DFT results

orthorhombic SrPb2Zr3F18 (space group Immm); PBEsol (remark: doubtful); orientationally averaged effective hole mass (harmonic average): 1.081 m_0